Computed values

Formula & System & Theory & Nearest-neighbour S–Rh spacing (minimum) [Å] & Bader charge of the S solute [e] & Segregation-induced normal expansion of the grain boundary, relative to the undecorated boundary [Å] \\
\hline
S-doped Σ9 (221)[1$\bar{1}$0] symmetric tilt grain boundary in fcc Rh & interstitial dopant, areal concentration 2.31×10¹⁸ m⁻² & DFT (r2SCAN) & 2.22 & -0.35 & 0.24 \\